DFT results

Crystal; Symmetry; System; Functional; Remark; Result
hydroxylated α-Al2O3(0001) (15.3 bridging OH/nm²); -; loss peak (mostly the O-H stretch of OH bonded to two Al) in the infrared difference spectrum (after less before, reacting groups only, field normal to the surface, 20 cm-1 line width) of the step O-SiMe3* + TiCl4 → O-TiCl3* + SiMe3Cl (earlier: SiMe3(NMe2) binds at O-H and loses NMe2 as HNMe2), slab model with a cell area of 1.4 nm²; r2SCAN+rVV10; "not checked against measurements; the product may have lower forms"; lost infrared intensity, normalised to one cell and quoted for a single line of matching height 5.1 km/mol
SiO2 on InGaZnO4 (both amorphous); -; "O atom (bonded to 2 Ga at 1.81 to 1.85 Å and 2 Zn at 2.18 to 2.27 Å; 3.3 Å from the defect's centre; 3.5 Å into the amorphous InGaZnO4 from the interface) at an O vacancy with added Cl (charge +1; 2.5 Å into the amorphous InGaZnO4 from the interface) in a stack"; HSE06 ΔSCF; "atoms' shifts narrowly missed their lab check; one small model of the interface; includes a wider rearrangement of the stack"; O 1s core-level shift with respect to the mean binding energy in the interior of a-InGaZnO4 without the defect 0.62 eV
an extra Rh atom in amorphous LaAlO3; -; mean over cells' lowest sites; r2SCAN+rVV10 on r2SCAN geometries; "not checked against measurements; a learned potential made the glass"; "(+3/+2) charge transition level above the VBM 0.91 eV; (+2/+1) charge transition level above the VBM 1.53 eV; (+1/-1) charge transition level above the VBM 2.64 eV"
amorphous HfO2 film on a monolayer of MoS2; -; "O atom (bonded to 3 Hf at 2.02 to 2.21 Å; 2.2 Å from the defect's centre; 4.1 Å into the amorphous HfO2 from the interface) at an O vacancy (charge +2; 3.1 Å into the amorphous HfO2 from the interface) in a stack"; HSE06 ΔSCF on HSE06+D3(BJ) geometries; "atoms' shifts narrowly missed their lab check; one small model of the interface"; O 1s core-level shift with respect to the mean binding energy in the interior of a-HfO2 without the defect 0.84 eV
a-InGaZnO (In:Ga:Zn = 5:1:3); -; "In atom (bonded to 5 O; 2.69 Å from the defect) at an O vacancy holding one H (charge -1; as H on metal; the missing O was bonded to 3 In and 1 Zn; nearest metals In at 1.6 Å, In at 2.0 Å, Zn at 2.1 Å, In at 2.7 Å and In at 3.4 Å)"; r2SCAN meta-GGA; "not checked against measurements; a learned potential made the glass; it may ionize in a larger cell; metals trap two of the electrons, and in HSE06 such forms are almost never as stable as charge +1; without the cell's charged background, about 0.2 eV higher per unit of positive charge; with the core hole its sign may differ"; "In 1s BE shift (initial state only) vs. mean In BE of the defect-free film 0.21 eV; In 1s binding energy shift without final-state effects, relative to the same atom in the absence of the defect -0.02 eV"
C; Fd-3m; Nb on C's site, charge 0, spin 1/2, about D2d symmetry, nucleus: C with 4 C at 1.54 to 1.56 Å, 2.96 Å from the atom with the most spin, mean of 4 alike; HSE06 hybrid DFT; -; "A(¹³C) principal value (smallest in magnitude) -0.48 MHz; ¹³C hyperfine tensor eigenvalue with the second-largest absolute value -2.13 MHz; principal ¹³C hyperfine coupling constant of largest magnitude -2.14 MHz; core contribution to A_iso(¹³C) 0.17 MHz"
monoclinic ZrO2(-111) hydroxylated to 4.5 bridged OH groups/nm²; -; Si atom (bonded to 2 H and 2 N, and to O of the surface) of intact adsorbed SiH2(NHtBu)2, surface coverage 0.75 nm⁻²; r2SCAN ΔSCF on r2SCAN+rVV10 geometries; "its lab check passed, but had no case like this; a bond of the surface opens"; Si 2p3/2 core ionization energy (relative to the vacuum level of the surface with no adsorbate, calibrated using one experimental peak) 105.89 eV
TiN(111) with NH adsorbed at 100% of the lattice positions that the next N atoms would occupy; -; "surface N atom (bonded to 2 H and 3 Ti; donating an H bond to Cl; 0.2 Å above the adsorbate-free surface's top heavy atom) beside reacted HCl (split into Cl (with no bond to the surface) and H (on N)), surface coverage 1.08 nm⁻²"; RPBE ΔSCF on r2SCAN+rVV10 geometries; "its lab check passed, but had no case like this; an idealized termination; other products may be lower"; "N 1s binding energy (referenced to the Fermi level, calibrated to one measured line) 397.61 eV; N 1s BE shift from the substrate signal 0.40 eV"
the reaction Ni(PF3)* → Ni* + PF3* on Ni-terminated δ-Ni2Si(100) (axes b < a < c) precovered with 8.6 SiCl per nm²; -; 1.05 nm² cell; rev-vdW-DF2; "this method missed its lab check on clean surfaces' barriers; the layer has a lower arrangement that the search missed; the layer rearranges into a higher form than its reference, and a lower one may exist; it binds differently on the clean surface; the clean surface's value is doubtful"; ΔE_TS relative to the clean surface (gas-phase reference for both) 1.04 eV
4H-SiC; P63mc; Be-Ge pair (Be_Si–Ge_Si), 4H polytype, charge -1, spin 1/2, on the hexagonal site of Si and the hexagonal site of Si, about C1 symmetry, nucleus: C with 4 Si at 1.88 to 1.90 Å, 2.97 Å from the atom with the most spin, mean of 2 alike; r2SCAN on HSE06 geometries; in a test radical the isotropic part was over 25% off the all-electron value; "¹³C Fermi contact term a 12.3 MHz; ¹³C anisotropic hyperfine parameter b (A∥ = a + 2b) 4.34 MHz"
V_O with added S near the a-Al2O3/a-InGa3Zn2O8 interface; -; at a depth of 0.7 Å in amorphous Al2O3 from interface 1; HSE06 hybrid DFT; "one site in one model; the passivant doesn't stay bonded at the defect; its depth differs with its charge; this method missed its lab check"; Fermi-contact term A_iso for S-33, atom of highest spin density, q = +5 26.0 MHz
second intermediate in the aqueous cleavage of the Si-Sb bond of SiH2(OH)-SbH2 (a cluster model of antimony-doped silicon) by F⁻ with NH4⁺; -; "3 further explicit waters, etchant at 1 mol/L, its parts already together, associative path; at this point: with the bond broken and a new group on the center"; ωB97M-V/SMD//B3LYP-D4; -; "intrinsic atomic orbital (IAO) charge on the Si center 1.44 e; leaving-antimony IAO charge -0.53 e; WBI(Si–F, new bond) 0.61"
CF2 on the Co(0001) surface covered by one monolayer of H occupying fcc threefold hollows; -; coverage 1.19 per nm², reacted: CHF2 (with H from the surface, on Co); vdW-DF2; "not checked against measurements; other products may be lower"; reactive adsorption energy relative to the gas-phase molecule (negative = exothermic) -1.55 eV
non-crystalline In-Ga oxide of metal composition In:Ga = 2:1; -; In atom (bonded to 6 O at 2.09 to 2.65 Å), pristine, quenched model 3; r2SCAN meta-GGA; "such values missed their lab check, which had only other elements; a learned potential made the glass"; "¹¹⁵In C_Q -184 MHz; η_Q 0.88"
parallel-plate capacitor of wurtzite-type Al0.67Sc0.33N(0001) with both Pt(111) plates grounded; -; 8 cation planes thick, ordered alloy (minority cations in zigzag chains), epitaxially strained fcc Pt, ideally abrupt interfaces, single polar domain, Ta as the top electrode's first atomic plane, P down, away from the top interface; PBEsol on r2SCAN+rVV10 geometries; "not checked against measurements; an electrode reconstructed"; out-of-plane internal field E_int in the film (positive if parallel to the polarization) 7.7 MV/cm
a-InGaZnO (In:Ga:Zn = 5:1:6); -; "O atom (bonded to 1 In, 1 Ga and 2 Zn; 2.57 Å from the defect) at an O vacancy with one H 2.7 Å away (charge -1; as H on metal; the missing O was bonded to 2 In and 2 Zn; the metals nearest to the vacant site are In at 1.7 Å, Zn at 1.9 Å, In at 2.0 Å, Zn at 2.7 Å and Ga at 3.6 Å)"; r2SCAN meta-GGA; "not checked against measurements; a learned potential made the glass; it may ionize in a larger cell; metals trap two of the electrons, and in HSE06 such forms are almost never as stable as charge +1; without the cell's charged background, about 0.2 eV higher per unit of positive charge; with the core hole its sign may differ"; "O 1s BE shift (initial state only) vs. mean O BE of the defect-free film 0.47 eV; O 1s binding energy shift without final-state effects, relative to the same atom in the absence of the defect -0.03 eV"
bare Mo(110); -; "band of the C-C stretch of CH3 bonded to C (mixed with the C-C stretch of C bonded to three C and Ru; the lower in wavenumber of 2 such; one mode per cell) at the reacting site after the step Ru(dmbd)(CO)3 → Ru(dmbd)(CO)2* + CO* (dmbd = 2,3-dimethylbutadiene), 1.1 nm² cell"; rev-vdW-DF2; the product may have lower forms; avg. bond length (stretching bonds) 1.503 Å
a-InGaZnO (In:Ga:Zn = 4:1:1); -; "O atom (neighbours Ga at 1.83 Å (which has 4 O), Zn at 1.95 Å (4 O), In at 2.08 Å (6 O); 1.52 Å from the defect) at an O vacancy (charge +2; the missing O was bonded to 2 In and 1 Ga; nearest metals Ga at 2.2 Å, In at 2.3 Å, In at 2.4 Å, Zn at 3.0 Å and In at 3.0 Å), broadened by 1 eV, energy scale aligned to the experimental peak of ZnO"; r2SCAN with a full core hole; "such values missed their lab check; a learned potential made the glass; includes a lasting rearrangement of the glass"; "leading-edge position of the O K-edge XAS at σ_abs = 0.25 Mb 532.19 eV; O K-edge XAS intensity-weighted average energy (IWAE, 528–548 eV) 538.76 eV; 1st peak energy in O K-XANES (of 4 peaks) 534.3 eV; absorption peak position E_peak at the O K edge (peak 2 of 4) 536.1 eV; hν at O K-edge XAS peak 3 of 4 541.5 eV; E_peak (O K-edge XAS, peak 4 of 4) 546.6 eV"
MeOH adsorbed on bare Nb(110); -; coverage 0.81 per nm², reacted: split into CH3O (on Nb) and H (on Nb), 1 O-H bond opened; RPBE; "the same calculation in r2SCAN+rVV10 missed its lab check; other products may be lower"; reactive adsorption energy relative to the gas-phase molecule (negative = exothermic) -1.83 eV
dissociation of adsorbed Ru(CO)4 into adsorbed Ru(CO)3 and CO on the Ru/Si-terminated (110) surface of CsCl-structured RuSi bearing 14.4 Si atoms per nm²; -; periodic surface cell of 0.97 square nanometres; rev-vdW-DF2; "this method missed its lab check on clean surfaces' barriers; an adsorbed state may be short-lived"; E_a from the adsorbed reactant 0.34 eV
oxygen interstitial close to the amorphous HfO2/amorphous Al2O3 interface; -; 5.1 Å deep in the amorphous Al2O3 measured from interface #2, number of bonds: 2 to O for charge +2 e, 3 to Al for charge -2 e; r2SCAN meta-GGA; "one site in one model; the glass itself may hold the carrier; includes a wider rearrangement of the stack; the defect moves or rebonds away from this site; not converged with the cell's size; the same calculation in HSE06 missed its lab check"; trap energy E_T − E_V for the 0/-2 transition, with respect to the a-HfO2 valence band 0.48 eV
MgZnO2:Ga (Pmc2₁, No. 26) with Ga substituting for 3.12% of the Zn (6.6×10²⁰ cm⁻³); -; ordered alloy, periodic dopants in charge state q = 0, undoped lattice parameters from r2SCAN; r2SCAN meta-GGA; the same calculation in HSE06 missed its lab check; change in optical m* on switching on spin-orbit coupling for the pristine host in the rigid-band approximation (RBA) at the same n-type carrier density 0.0 %
a-InGaZnO (In:Ga:Zn = 2:1:2); -; "O atom (neighbours Ga at 1.83 Å (which has 4 O), Zn at 1.97 Å (3 O), In at 2.13 Å (4 O); 2.75 Å from the defect) at an O vacancy (charge 0; the missing O was bonded to 2 In and 1 Zn; nearest metals In at 1.7 Å, In at 1.9 Å, Zn at 2.0 Å, Zn at 2.9 Å and Ga at 3.6 Å)"; HSE06 ΔSCF on r2SCAN geometries; "not checked against measurements; a learned potential made the glass"; oxygen 1s core-level binding energy minus its mean value in the film without defects -0.24 eV
single W adatom on 4% biaxially tensile-strained freestanding monolayer 2H-WSe2; -; -; r2SCAN+rVV10; "the adatom has sunk in, nearly as a split interstitial; the same atoms are lower as another defect; not checked against measurements"; "neutral defect formation energy referenced to bcc W 5.39 eV; formation energy of the neutral defect under W-rich conditions 5.39 eV; formation energy of the neutral defect under Se-rich conditions 6.88 eV"